First-principles data

Formula  Symmetry  Functional  Calculated band gap of the insulating spin channel [eV]
CaEu<sub>2</sub>Cu<sub>2</sub>O<sub>6</sub>  C2/c  r2SCAN+U  2.59
PuMg<sub>2</sub>Bi<sub>2</sub>  P-3m1  r2SCAN+rVV10  1.17